Simulation summary

r²SCAN+rVV10 run on MoSi2-type OsAl₂(101)/tetragonal Si₃Ge(112) [diamond structure (110)] stack finished: interface separation energy = 2.83 J/m2, smallest cross-interface atomic separation = 2.39 Å, interface dipole = -0.473 eV
r²SCAN with HSE06 band edges run on TiAl on AlSb(001) (remark: this method failed a lab check: a barrier's change between two contacts on one III–V crystal; this method failed a lab check: a barrier's change between two nitrides or other such compounds on Si or Ge) finished: n-type Schottky barrier = 0.988 eV, p-type Schottky barrier = 0.583 eV
r²SCAN+rVV10 with HSE06 band edges run on I41/amd ScVO4(101) on F-43m GaAs(110) finished: VBO (film − the substrate) = -3.59 eV, CBO (film − the substrate) = -0.752 eV
r²SCAN+rVV10 with HSE06 band edges run on monolayer ZrS2 on TaS2 (remark: this method failed a lab check: a barrier's change between two contacts, against spectra) finished: n-type Schottky barrier = 1.02 eV, p-type Schottky barrier = 0.970 eV
r²SCAN+rVV10 run on TiN(001)/LiNbO₃(112̄0) (remark: this method failed a lab check: a work of adhesion's change between two substrates) finished: work of interfacial separation per unit area = 1.67 J/m2, W_ad (capped at 2γ_metal) = 1.67 J/m2, equilibrium contact angle = 93.7 degrees
r2SCAN meta-GGA run on CoAl contact on GaAs(110) finished: interface energy = 1.35 J/m2
r²SCAN with hybrid band edges run on a-Al₀.₇La₀.₃O₁.₅/GaN (remark: a learned potential made the glass) finished: hole barrier height = 0.891 eV
r2SCAN meta-GGA run on Ba₃Hf₂O₇ [I4/mmm] finished: average volume per atom = 15.8 Å³ per atom
HSE06 with r²SCAN's spin-orbit shift run on PbO/MoSe₂ van der Waals heterostructure finished: calculated E_g(bottom layer) = 1.79 eV, calculated E_g(top layer) = 3.56 eV
r²SCAN+rVV10 with HSE06 band edges run on fcc Au(111)/tetragonal KAgO(101) (remark: this method failed a lab check: a barrier's change between two metals on one substrate) finished: n-type Schottky barrier = 1.63 eV, p-type Schottky barrier = 1.33 eV
r²SCAN+rVV10 run on xenotime TbPO₄(100)/zircon-type ZrSiO₄(100) stack finished: interface separation energy = 2.17 J/m2, smallest cross-interface atomic separation = 2.23 Å, interface dipole = -0.118 eV
r²SCAN+rVV10 run on fcc Pt(111)/trigonal GaPO₄(101̄0) stack, fit 3 (remark: this method failed a lab check: work of separation) finished: interface separation energy = 0.746 J/m2